Simulation summary

CdS4Zn3 (P-43m, cubic) by r2SCAN+rVV10 -> net magnetization 0.00 μ_B/atom
Ag2HgSnS4 (Pmn21) by HSE06+D3 -> net magnetization 0.00 μ_B/atom
GaIn2Te4Tl (I222, orthorhombic) by HSE -> net magnetization 0.00 μ_B/atom
CaP2Zr (I41/amd, tetragonal) by r²SCAN -> net magnetization 0.00 μ_B/atom
Bi8PdSi7O28 (P1) by r²SCAN (remark: the magnetic order is undecided) -> net magnetization 0.05 μ_B/atom
Ta2Ge (I4/mmm) by r²SCAN -> net magnetization 0.00 μ_B/atom
Pd2Pt3 (I4/mmm) by r²SCAN -> net magnetization 0.33 μ_B/atom
Co3HfSi2 (Pmmn, orthorhombic) by r²SCAN (remark: the magnetic order is undecided) -> net magnetization 0.00 μ_B/atom
Ho5PbTe5 (C2/m, monoclinic) by r2SCANh (remark: 4f moments left out) -> net magnetization 0.00 μ_B/atom
LaBi3Te6 (R3m) by r2SCAN+rVV10 -> net magnetization 0.00 μ_B/atom
CaCd7I40Rb24 (I-4m2, tetragonal) by HSEsol -> net magnetization 0.00 μ_B/atom
Gd2MgO6Pt (P21/c, monoclinic) by r²SCAN -> net magnetization 0.00 μ_B/atom
Al32CGe15S16 (P-4, tetragonal) by r2SCANh -> net magnetization 0.00 μ_B/atom
BiO4Sb (P21/c, monoclinic) by r²SCAN -> net magnetization 0.00 μ_B/atom
MgP16Sr16Zn7 (P1, triclinic) by HSEsol -> net magnetization 0.00 μ_B/atom
SrZr63 (Im-3m) by r²SCAN (remark: the magnetic order is undecided) -> net magnetization 0.03 μ_B/atom
BiSn2Sr5 (I4/mcm, tetragonal) by GGA-PBEsol (remark: the magnetic order is undecided) -> net magnetization 0.04 μ_B/atom
ScZr7 (Immm, orthorhombic) by r²SCAN -> net magnetization 0.00 μ_B/atom
LaLu15O56Zr16 (C2, monoclinic) by r²SCAN -> net magnetization 0.00 μ_B/atom
Ba4Nb25O40 (P2/m, monoclinic) by r²SCAN -> net magnetization 0.00 μ_B/atom
monoclinic Ge2LaPt2 (P21/c, monoclinic) by r²SCAN -> net magnetization 0.00 μ_B/atom
NiIn24As7Se48 (P1) by r2SCAN+rVV10 (remark: the magnetic order is undecided) -> net magnetization 0.01 μ_B/atom
FeSi-type OsSi (P213, cubic) by r²SCAN -> net magnetization 0.00 μ_B/atom
Ba24HfMo7O48 (P1, triclinic) by r²SCAN (remark: the magnetic order is undecided) -> net magnetization 0.03 μ_B/atom